Q: What does MACE-MPA-0 (machine-learned potential) give for AlScCO (P6₃mc, no. 186) (remark: without LO-TO splitting)?
A: The highest phonon wavenumber at q = 0 (without LO–TO splitting) is 672 1/cm.

Q: What does PBE+U give for CaCoSi2O6 (C2/c)?
A: The formation energy per atom is -3.0 eV per atom.

Task: estimate the PET-OMAD-S (machine-learned potential) result for FeSbAs (Pmn2₁, no. 31) ((001) in-plane biaxial strain of +0.5%).
Answer: mean atomic volume 17 Å³ per atom

Q: What does PBE+U give for Cu₂MnBa₂O₅ (Cmmm, no. 65)?
A: The calculated E_g sampled on the k-grid (possibly larger than the full-zone gap, set to 0 when less than 0.1 eV) is 0.00 eV.

Task: estimate the PET-OMat-S (machine-learned potential) result for CrVSi₂ (P2₁, no. 4).
Answer: B_0 175 GPa

Q: What does DFT-LDA give for Zn₄CdMgS₆ (R3m, no. 160) ((112̄0) in-plane biaxial strain of +1%)?
A: The calculated minimum direct band gap is 1.511 eV.

Q: What does TPSS give for cubic perovskite thallium manganese trifluoride ([001] axis strained uniaxially by +0.75%) (remark: doubtful)?
A: The m_e* is 0.48 m_0.

Q: What does DFT (PBEsol) give for CsCl-type LaZn (Pm-3m)?
A: The N(E) within ~0.2 eV of E_F is 0.998 states/eV per atom and the Fermi-surface average of v_F is 4.435 10⁵ m/s.

Q: What does r2SCAN meta-GGA give for MoWC (Pnc2, no. 30) ([100] axis strained uniaxially by +3%)?
A: The N(E) within ~0.4 eV of E_F is 0.500 states/eV per atom, the E_strain is 13.13 meV per atom and the σ (uniaxial, tension positive) is 11.36 GPa.

Task: estimate the r2SCAN meta-GGA result for SnCuAg₂ (P6̄m2, no. 187) (at 4 GPa).
Answer: N(E) within ~0.2 eV of E_F 0.313 states/eV per atom

Q: What does DFT (PBE) give for wurtzite beryllium selenide?
A: The formation energy per atom is -0.8 eV per atom.

Q: What does SevenNet-0 (machine-learned potential) give for ordered Ba₀.₅Sr₀.₅ZrS₃ (P6̄m2, no. 187)?
A: The mean atomic volume is 25 Å³ per atom.

Task: estimate the r2SCAN meta-GGA result for ZnHgCdS₃ (P3m1, no. 156) ((0001) in-plane biaxial strain of +2%).
Answer: minimum optical phonon frequency ω_min at the Γ point (imaginary modes negative) 29.70 1/cm

Q: What does SevenNet-0 (machine-learned potential) give for hcp Sn (P63/mmc) (at 3 GPa)?
A: The minimum optical phonon frequency ω_min at the Γ point (imaginary modes negative) is 34.81 1/cm.

Task: estimate the DFT (PBEsol) result for GaIn₃N₃As (P3m1, no. 156) (under +3% shear between [0001] and [112̄0]) (remark: without LO-TO splitting).
Answer: highest phonon wavenumber at q = 0 (without LO–TO splitting) 538 1/cm

Q: What does DFT-LDA give for ordered Sn₀.₄Si₀.₆ (Cm, no. 8) ((001) in-plane biaxial strain of -1%)?
A: The mean atomic volume is 25 Å³ per atom.

Q: What does r2SCAN meta-GGA give for In₂CuNi₃ (P6̄m2, no. 187)?
A: The N(E) within ~0.2 eV of E_F is 0.512 states/eV per atom.

Q: What does PBE+D3(BJ) give for ordered MoS₁.₅Se₀.₅ (Imm2, no. 44)?
A: The mean atomic volume is 18 Å³ per atom.

Q: What does DFT (PBEsol) give for MoN (I4/mmm) (remark: doubtful: it includes the strain energy of another functional's geometry)?
A: The total energy with respect to the P63mc structure is 329.4 meV per atom.

Q: What does r2SCAN meta-GGA give for Nb₃Hf₃C₄ (P3m1, no. 156) (at 7.5 GPa)?
A: The calculated bandgap energy is 0.0 eV.

Q: What does DFT (PBE) give for YFO (Pm3̄m, no. 221)?
A: The N(E) within ~0.2 eV of E_F is 0.475 states/eV per atom, the degree of spin polarisation around E_F is -67.21 % and the highest spin moment of any atom is 2.396 Bohr magnetons.

Task: estimate the DFT (PBE) result for Nb4AlC3 (P63/mmc).
Answer: mean atomic volume 13 Å³ per atom

Task: estimate the PBE+D3(BJ) result for CdSnO2 (Pm) (on the lattice of MgSnO2).
Answer: mean nearest-neighbour (NN) spacing 2.132 Å and mean distance between the cadmium site and the 4 closest atoms 2.419 Å

Q: What does RPBE give for ordered In₀.₅Al₀.₅N (R3̄m, no. 166)?
A: The mean atomic volume is 11 Å³ per atom.